Ba₂HgSb₂(1 0 0) surface [Cmc2₁], 9.7 Å film / HSEsol / calculated band gap 1.31 eV
BaMnN₃, film, in (100) orientation,, about 8 Å thick (on the ordered crystal's own axes), with Re for the outermost Mn / HSE06 hybrid DFT / work function 4.09 eV
Pb₆SnS₇ [Immm] / r2SCAN meta-GGA / lattice constant a 4.208 Å / lattice constant b 5.955 Å / lattice constant c 29.47 Å
CsKO(0 0 1) surface [C2/m], 6.8 Å film / r2SCAN meta-GGA / electron affinity 0.95 eV
VW₂Si₆(0 0 1) surface [C222], 19.3 Å film / TASK / density of states within about 0.2 eV of the Fermi level 0.312 states/eV per atom
FrTl2F7 [Cmmm], neutral H interstitial, 30-atom cell / DFT-LDA (remark: doubtful: differences from other cells or methods may come from unequal k-meshes, smearings or other settings) / largest spin moment on one atom 0.326 μB
HfMo2Ga2, (100) film, about 10 Å thick (on the ordered crystal's own axes), with In for the outermost Ga / HSE06 hybrid DFT / calculated band gap 0.00 eV
CaMgSi₂P₄(1 0 0) surface [I-4], 15.8 Å film / HSE06 hybrid DFT / calculated smallest direct gap 1.473 eV